Computed values

Zr3C2 in Immm
functional: DFT-r2SCAN
a-axis length: 3.345 angstrom
lattice constant b: 4.696 angstrom
unit-cell parameter c: 10.02 angstrom
crystal density: 6.284 g cm⁻³
mean distance to the closest neighbouring atom: 2.291 angstrom
mean interatomic distance between carbon and its 6 nearest neighbouring atoms: 2.330 angstrom